Computed values

| Crystal | System | Theory | Remark | Isotropic hyperfine coupling to arsenic-75 [MHz] | Axial hyperfine interaction parameter b for ⁷⁵As (where A∥ = a + 2b) [MHz] |
|---|---|---|---|---|---|
| GaAs | pair made of a Ga vacancy defect and Si incorporated on the As sublattice, charge -1, spin 1/2, about Cs symmetry, nucleus: As with 4 Ga at 2.45 to 2.47 Å, 4.0 Å from the atom with the most spin | HSE06 hybrid DFT | this charge is never the stable one; the isotropic part lacks core polarization; in a test radical the isotropic part was over 25% off the all-electron value | 34.7 | 15.0 |